Calculated properties

Calculations on monoclinic Al4O8Sn (C2/m) with HSE06+D3(BJ)-ATM yield a calculated smallest direct gap of 5.473 eV.